First-principles data

LDA gives the antipolar Pbca phase of HfO2 with Li substituted on 6.25% of the cation sites and 4.69% of the O sites vacant for charge compensation (fully relaxed Hf30Li2O61 supercell, one special quasi-random structure) (remark: not checked against measurements) a min(a_pc, b_pc, c_pc) of 4.936 Å, an intermediate pseudocubic lattice parameter of 5.039 Å and a long-axis lattice parameter of the pseudocubic cell of 5.157 Å.